Y4Ru2Ag, (0001)-oriented slab, film thickness ~8 Å, plane indexed on the ordered lattice, Gd replacing the outermost Y atoms
functional: HSE
magnetic moment per atom: 2.04 μB per atom

orthorhombic BaVS3, (110) face, slab thickness = 23.0 Å
functional: HSE
maximum atom-resolved spin moment: 1.095 μ_B

Al5AsSb4 (space group I-4), Bi substituting for Sb, 1 in 16
functional: HSE
calculated largest spacing between adjacent energy levels near the Fermi level: 1.765 eV
calculated occupied-unoccupied gap: 1.765 eV

NiZn2Al6 (space group P31m), neutral Zn vacancy, 27-atom cell
functional: r²SCAN
average displacement of first-nearest-neighbor atoms away from the defect site: -0.067 Å
maximum host-atom displacement Δr_max: 0.096 Å

Ca4BiTe2Br (space group I4/mmm), (100) face, slab thickness = 15.7 Å
functional: r²SCAN
ionization potential (IP): 4.12 eV

Ce3Rh2 (space group R-3), (10-11) face, slab thickness = 13.4 Å
functional: MACE-MPA-0 (machine-learned potential)
surface energy γ: 0.77 J m-2

FeGa3 (space group P42/mnm), Hf on the Ga site (2-fold site), 1/24 substitution
functional: r²SCAN+rVV10
remark: doubtful
total spin magnetic moment of the cell: 1 μ_B
maximum atom-resolved spin moment: 0.724 μ_B

CsLiTeCl6 (space group P312), neutral Cs interstitial, 27-atom cell
functional: r²SCAN
maximum atom-resolved spin moment: 0.142 μ_B

CoPdGe2Si2 (space group R3m)
functional: r²SCAN+SOC
density of electronic states g(E) within roughly 0.4 eV on either side of the Fermi level: 0.241 states/eV per atom

RhPt2Zn3 (space group P4/mmm), (101) surface, 11.4 Å film
functional: HSE
density of electronic states g(E) within roughly 0.2 eV on either side of the Fermi level: 0.255 states/eV per atom

IrSbP (space group P21/c)
functional: HSE
remark: doubtful: it includes the strain energy of another functional's geometry
formation energy per atom: -0.75 eV per atom

La3RuSn (space group P21/m), (010) face, slab thickness = 10.9 Å
functional: GGA-PBEsol
mean nearest-neighbor separation: 2.698 Å
slab thickness between the outermost nuclei: 10.48 Å
shortest interatomic contact: 2.340 Å

Rb4K4Ag4As3P (space group Cm)
functional: GAM
remark: doubtful: it includes the strain energy of another functional's geometry
formation energy per atom: -0.18 eV per atom

CrPt5As (space group P4/mmm), Pd on the Pt site (12-fold site), 1/20 substitution
functional: PBEsol+DMFT
largest long-lived d-shell local moment in the paramagnetic state: 3.648 μ_B
largest instantaneous d-shell moment m_inst: 3.859 μ_B

Mn3Ge (space group I4/mmm), neutral Mn vacancy (site 2 of 2), supercell size: 32 atoms, chemical potential limit: Mn-rich
functional: optPBE-vdW
remark: doubtful: it includes the strain energy of another functional's geometry
formation energy E_f: 1.04 eV

U2SiGeO8 (space group I-4)
functional: GGA-PBEsol
formation energy per atom: -2.68 eV per atom

Pt2Al3 (space group P-3m1), Ti on the Pt site, 1/18 substitution
functional: rev-vdW-DF2
remark: doubtful: it includes the strain energy of another functional's geometry
ΔE_sub: 3.65 eV

RhCu7 (space group Fm-3m), neutral H interstitial defect, supercell size: 32 atoms
functional: HSE
density of electronic states g(E) within roughly 0.4 eV on either side of the Fermi level: 0.267 states/eV per atom

TiRhCu4 (space group F-43m)
functional: PET-OMat-S (machine-learned potential)
volume per atom: 12.9 Å^3/atom

YbFe2Ge2 (space group I4/mmm), (100) face, slab thickness = 7.7 Å
functional: HSE
remark: doubtful: the result may owe much to the strain of another method's geometry
maximum atom-resolved spin moment: 2.662 μ_B

InSnSb (space group P3m1), (11-20) surface, 4.3 Å film
functional: rMS-RPBEl
density of electronic states g(E) within roughly 0.2 eV on either side of the Fermi level: 0.305 states/eV per atom

Nb5Mo4Cu (space group P4/mmm), neutral Mo vacancy (8-fold site), 40-atom simulation cell, with respect to the elemental phases
functional: r²SCAN
formation energy E_f: 3.05 eV

Ga3P2As (space group P3m1), Sn on the Ga site (site 2 of 6), 1/24 substitution
functional: r²SCAN+D3(BJ)
remark: doubtful: the moment doesn't fit the electron count, so bands are partly filled on this k-mesh
total spin magnetic moment of the cell: 0.555 μ_B
maximum atom-resolved spin moment: 0.050 μ_B

MgNi3 (space group P63/mmc), (10-10) face, slab thickness = 8.9 Å
functional: PBEsol+SOC
workfunction: 3.97 eV

Ca2PtNiN (space group P4/mmm), neutral Ca on the Pt site, supercell size: 30 atoms
functional: r²SCAN
density of electronic states g(E) within roughly 0.4 eV on either side of the Fermi level: 0.441 states/eV per atom

WMoGe4 (space group P4/mmm)
functional: GGA-PBEsol
density of electronic states g(E) within roughly 0.2 eV on either side of the Fermi level: 0.268 states/eV per atom

CsNiBr3 (space group P63/mmc), (11-20) surface, 14.8 Å film
functional: r²SCAN+rVV10
maximum atom-resolved spin moment: 1.558 μ_B

CoPt8 (space group I4/mmm), (110) face, slab thickness = 17.5 Å
functional: HSE
remark: doubtful: the cells may be in different spin or electronic states, so their differences needn't come from the stated change
density of electronic states g(E) within roughly 0.2 eV on either side of the Fermi level: 0.608 states/eV per atom
spin polarisation near the Fermi level: -1.42 %
maximum atom-resolved spin moment: 2.526 μ_B

ZrNb2C3 (space group Immm)
functional: SCAN+rVV10
density of electronic states g(E) within roughly 0.4 eV on either side of the Fermi level: 0.302 states/eV per atom

PtSbAs (space group P21/c), (001) face, slab thickness = 12.5 Å
functional: TM
density of electronic states g(E) within roughly 0.2 eV on either side of the Fermi level: 0.263 states/eV per atom

Nb12Mo3W (space group I4/mmm)
functional: SOGGA
calculated band gap Eg: 0.00 eV

LaRu2Si2N (space group I4/mmm)
functional: GGA-PBEsol
bulk modulus: 183 GPa